DFT results

Within DFT-r2SCAN, orthorhombic-II hafnium oxide is found to have an electron mass (along c) of 0.63 m_e, an electron mass (along a) of 0.76 m_e and an electron mass (along b) of 2.1 m_e. tetragonal MgGaSn2 (P4/mmm, no. 123) was studied in DFT-r2SCAN, where its states at Fermi level with spin-orbit coupling equals 0.45 per eV per atom. rhombohedral MgGeF6 (magnesium hexafluorogermanate) (R-3, no. 148) was studied in r2SCAN + SOC, where its valence spin splitting equals 0.00 meV, its valence spin splitting coefficient α equals 0.00 eV Å, its conduction spin splitting equals 0.00 meV and its conduction spin splitting coefficient α equals 0.00 eV Å. hexagonal LaAgSi (P63mc, no. 186) was studied in DFT-r2SCAN (remark: metallic, and in good metals electrons carry most of the heat), where its bulk over shear modulus equals 1.76, its longitudinal sound speed equals 4.66 km/s, its transverse sound speed equals 2.65 km/s, its mean sound speed equals 2.95 km/s, its Debye temperature equals 305 K and its minimum lattice thermal conductivity equals 0.67 W/(m K).